tetragonal NbO3Sr in No. 127 by LDA → electronic density of states near the Fermi level (within about 0.2 eV) 0.246 states/eV per atom
HgBiO2 in P4mm by PBE+D4+U → electronic density of states near the Fermi level (within about 0.2 eV) 1.016 states/eV per atom, mean Fermi velocity ⟨vF⟩ 1.569 10⁵ m/s
rhombohedral Bi2O2Te in No. 166, on the lattice of Bi2O2Se by r2SCAN+D4 → electronic density of states near the Fermi level (within about 0.2 eV) 0.138 states/eV per atom
ZrNi in R-3m, at 7.5 GPa by PBEsol → electronic density of states near the Fermi level (within about 0.2 eV) 0.781 states/eV per atom, mean Fermi velocity ⟨vF⟩ 4.315 10⁵ m/s, H − H(P4/nmm) 200.0 meV atom⁻¹
BaHg in Pm-3m by PBE+D3 → electronic density of states near the Fermi level (within about 0.2 eV) 0.705 states/eV per atom, mean Fermi velocity ⟨vF⟩ 6.576 10⁵ m/s, G_VRH 14.84 GPa, E_Hill 37.30 GPa, elastic constant C11 40.49 GPa, elastic constant C12 18.05 GPa
Au2TiMoO6 in P4/mmm by PBE (remark: doubtful) → electronic density of states near the Fermi level (within about 0.2 eV) 0.221 states/eV per atom
InSb in R-3m, on the lattice of AlSb by PBEsol → electronic density of states near the Fermi level (within about 0.2 eV) 0.489 states/eV per atom, mean Fermi velocity ⟨vF⟩ 14.17 10⁵ m/s
SrPbH4 in P-6m2 by LDA (remark: doubtful) → electronic density of states near the Fermi level (within about 0.2 eV) 0.051 states/eV per atom